Calculated properties

1. Hf2VIn (space group #123): TASK reflectance R at λ = 589 nm 46.24 %, n at 589 nm 4.034, extinction coefficient at 589 nm 2.162, n at 193 nm 1.096, extinction coefficient at 193 nm 2.241